Simulation summary

[r2SCAN, quasi-harmonic to first order] hexagonal ErPm₃ (space group P6₃/mmc, hexagonal): αV/3 at room temperature (r2SCAN) = 3.9 ×10⁻⁶ K⁻¹, mean linear CTE (300–1000 K, r2SCAN) = 3.8 ×10⁻⁶ K⁻¹, Grüneisen γ (300 K, r²SCAN) = 0.33, isochoric temperature derivative of pressure at room temperature from r2SCAN = 0.41 MPa/K